DFT results

formula & space group & case & theory & plasma energy in r2SCAN, with any correction for spin-orbit coupling [eV] \\
\hline
Pt3Zn2Ga & P4/mmm & spin-orbit: if heavy & the bands' velocities (r2SCAN, with PBEsol's spin-orbit correction) & 6.75 \\
Ta$_{5}$W$_{2}$Mo$_{2}$B$_{2}$ & Cmmm & spin-orbit: if heavy & the bands' velocities (r2SCAN, with PBEsol's spin-orbit correction) & 5.32 \\